Simulation summary

Calculations on the reaction Ru(Cp)* + O* → Ru* + cyclo[CH(O)CHCHCHCH]* on Ru(10-15) with optB88-vdW//rev-vdW-DF2 (remark: the same calculation in rev-vdW-DF2 missed its lab check; the saddle is only one stage's, and another may be higher; the barrier may be far too high, as the path may not begin at the reactant's lowest pose; DFT didn't follow the whole path) yield a ΔE‡ from the separately adsorbed reactants of 2.34 eV.
With RPBE//rev-vdW-DF2, we obtain for the surface reaction CH2C(ads) + O(ads) → CHC(ads) + OH(ads) on W(110) (remark: a lower path, on which other bonds change too, may exist) a ΔE‡ from the separately adsorbed reactants of 1.54 eV.
With rev-vdW-DF2, we obtain for the reaction Ir(MeCp)(cod)* + O* → Ir(cod)* + cyclo[C(CH3)(O)CHCHCHCH]* on Ir(211) precovered with 7.7 O per nm² (1.82 nm² cell, cod: 1,5-cyclooctadiene) (remark: this method missed its lab check on clean surfaces' barriers; an adsorbed state may be short-lived; the path may rise further; the barrier may be too low, as DFT didn't follow the whole path; only an estimate, as no saddle converged) a ΔE‡ from the separately adsorbed reactants of 2.21 eV.
Calculations on the surface reaction IrCl(ads) + H(ads) → Ir(ads) + HCl(ads) on IrAl(110), Al/Ir-terminated with optB88-vdW//rev-vdW-DF2 (remark: the same calculation in rev-vdW-DF2 missed its lab check) yield a ΔE‡ from the separately adsorbed reactants of 1.97 eV.